We ran PBE0-D3(BJ)//ωB97X-D3(BJ) on the gas-phase protolysis TiBr4 + (CH3)2NNH2 → Ti(CH3N(CH3)NH)Br3 + HBr (remark: the same calculation in ωB97M-V missed its lab check on transition metals' reaction enthalpies) and found that its reaction enthalpy at 298 K is -8.1 kJ/mol.
We ran PBE0-D3(BJ)//ωB97X-D3(BJ) on the gas-phase protolysis Cu(iPr-amd) + HCOOH → Cu(HCOO) + HiPr-amd (HiPr-amd: N,N'-diisopropylacetamidine, iPr-amd: N,N'-diisopropylacetamidinate) (remark: the same calculation in ωB97M-V missed its lab check on transition metals' reaction enthalpies) and found that its reaction enthalpy at 298 K is -22.8 kJ/mol.
When the abstraction SiH₂Cl₂(g) + CH₃(g) → SiHCl₂(g) + CH₄(g) is calculated with CCSD(T)//ωB97X-D3(BJ), the reaction enthalpy at 298 K is -50.0 kJ/mol.
We ran ωB97M-V//ωB97X-D3(BJ) on the gas-phase oxidative addition IrH(CO)3 + SiH4 → IrH2(SiH3)(CO)3 (remark: this method missed its lab check on transition metals' reaction enthalpies) and found that its reaction enthalpy at 298 K is -119.5 kJ/mol, its Gibbs energy of reaction at 100 °C and 1 bar is -64.1 kJ/mol, its Gibbs energy of reaction at 200 °C and 1 bar is -48.8 kJ/mol, its Gibbs energy of reaction at 300 °C and 1 bar is -33.7 kJ/mol and its Gibbs energy of reaction at 400 °C and 1 bar is -18.7 kJ/mol.